First-principles data

Within hybrid DFT (HSE06), a nearest-neighbor La(Hf)–P(Si) pair in hafnon (HfSiO4) (lowest-energy configuration for each charge state) (remark: the supercell may bias an open shell's anisotropy; not checked against measurements) is found to have a slope of the formation energy with tensile biaxial strain in the (001) plane (charge +1, Fermi level at the valence band top) of -311 meV/%, a slope of the formation energy with tensile strain under uniaxial stress along [100] (charge +1, Fermi level at the valence band top, minimum over orientations) of -169 meV/% and a slope of the formation energy with tensile strain under uniaxial stress along [100] (charge +1, Fermi level at the valence band top, maximum over orientations) of -127 meV/%.

Within DFT (r2SCAN), AlN:Mg,Ge (25 and 25 cat%, respectively), layered hexagonal structure with the layers fixed flat (unstressed, disorder represented by a single Al24Mg12Ge12N48 quasirandom cell) (remark: not checked against measurements) is found to have an energy relative to the wurtzite phase of 276.1 meV per formula unit.